First-principles data

| compound | space group | case | theory | result |
|---|---|---|---|---|
| ZrPS | P4/nmm | (100) surface, 7.1 Å film | r2SCAN+SOC | computed band-gap energy 0.23 eV |
| CdCN2 | R-3m | (11-20) surface, 12.3 Å film | r2SCAN meta-GGA | surface formation energy 0.57 J/m2 |